DFT results

Within r²SCAN, the (11-20) face of rhombohedral In3Al2P3Sb2 (space group R3m, no. 160) (6.3 Å film) is found to have a mean nearest-neighbour distance of 2.521 angstrom, a film thickness t from the outermost nuclear positions of 5.310 angstrom and a shortest interatomic contact of 2.315 angstrom.
Within r²SCAN, the (10-11) face of hexagonal intermetallic Ti3Al (space group P6_3/mmc, no. 194) (6.7 Å film) is found to have a mean nearest-neighbour distance of 2.726 angstrom, a film thickness t from the outermost nuclear positions of 6.046 angstrom and a shortest interatomic contact of 2.694 angstrom.
The (100) face of tetragonal ScB4 (scandium boride) (space group P4/mbm, no. 127) (13.8 Å film) was studied in r²SCAN, where its mean nearest-neighbour distance equals 1.821 angstrom, its film thickness t from the outermost nuclear positions equals 12.88 angstrom and its shortest interatomic contact equals 1.575 angstrom.
Within r²SCAN, the (010) face of orthorhombic intermetallic Ca3Zn4 (space group Immm, no. 71) (8.8 Å film) is found to have a mean nearest-neighbour distance of 2.772 angstrom, a film thickness t from the outermost nuclear positions of 6.726 angstrom and a shortest interatomic contact of 2.501 angstrom.
Within r²SCAN, the (010) face of monoclinic Ba2HgAsSb (space group P2_1/m, no. 11) (4.7 Å film) is found to have a mean nearest-neighbour distance of 2.772 angstrom, a film thickness t from the outermost nuclear positions of 2.688 angstrom and a shortest interatomic contact of 2.476 angstrom.
Within r²SCAN, the (010) face of monoclinic SrZrPdTe3 (strontium zirconium palladium telluride) (space group P2_1/m, no. 11) (4.1 Å film) is found to have a mean nearest-neighbour distance of 2.769 angstrom, a film thickness t from the outermost nuclear positions of 3.958 angstrom and a shortest interatomic contact of 2.657 angstrom.
The (111) face of cubic Hf2Rh6C (hafnium rhodium carbide) (space group Fm-3m, no. 225) (13.7 Å film) was studied in r²SCAN, where its mean nearest-neighbour distance equals 2.185 angstrom, its film thickness t from the outermost nuclear positions equals 11.39 angstrom and its shortest interatomic contact equals 1.979 angstrom.
The (001) face of monoclinic intermetallic Pt2AuAg8 (space group C2/m, no. 12) (18.3 Å film) was studied in r²SCAN, where its mean nearest-neighbour distance equals 2.798 angstrom, its film thickness t from the outermost nuclear positions equals 17.84 angstrom and its shortest interatomic contact equals 2.715 angstrom.
A nanosheet of trigonal Ge2Sb2Se5 (space group P-3m1, no. 164) (1 layer) was studied in r²SCAN+rVV10, where its mean nearest-neighbour distance equals 2.788 angstrom, its thickness t measured between outermost atomic centres equals 13.34 angstrom and its cell parameter a equals 3.989 angstrom.
The (110) face of cubic intermetallic TaMnFeSn (space group F-43m, no. 216) (10.7 Å film) was studied in r²SCAN, where its mean nearest-neighbour distance equals 2.608 angstrom, its film thickness t from the outermost nuclear positions equals 9.722 angstrom and its shortest interatomic contact equals 2.563 angstrom.
Within GGA-PBEsol, the (11-20) surface of MnMoP2 (space group P63/mmc) (4.8 Å film) is found to have a mean nearest-neighbour distance of 2.278 angstrom, a film thickness t from the outermost nuclear positions of 3.476 angstrom and a shortest interatomic contact of 2.159 angstrom.
The (10-10) face of hexagonal intermetallic Cu3Sn (space group P6_3/mmc, no. 194) (9.5 Å film) was studied in r²SCAN, where its mean nearest-neighbour distance equals 2.546 angstrom, its film thickness t from the outermost nuclear positions equals 8.042 angstrom and its shortest interatomic contact equals 2.460 angstrom.
The (11-20) surface of InGa2BAs4 (space group R3m) (7.8 Å film) was studied in r²SCAN, where its mean nearest-neighbour distance equals 2.312 angstrom, its film thickness t from the outermost nuclear positions equals 6.910 angstrom and its shortest interatomic contact equals 2.032 angstrom.
Within r²SCAN, the (100) face of orthorhombic HfSbTe (space group Immm, no. 71) (3.8 Å film) is found to have a mean nearest-neighbour distance of 2.760 angstrom, a film thickness t from the outermost nuclear positions of 2.932 angstrom and a shortest interatomic contact of 2.735 angstrom.
The (10-10) surface of TiNi2 (space group P63/mmc) (8.1 Å film) was studied in r²SCAN, where its mean nearest-neighbour distance equals 2.409 angstrom, its film thickness t from the outermost nuclear positions equals 6.943 angstrom and its shortest interatomic contact equals 2.218 angstrom.
Within r²SCAN, the (0001) face of hexagonal intermetallic Ag3Zn3Al (space group P6_3/m, no. 176) (4.4 Å film) is found to have a mean nearest-neighbour distance of 2.756 angstrom, a film thickness t from the outermost nuclear positions of 2.418 angstrom and a shortest interatomic contact of 2.750 angstrom.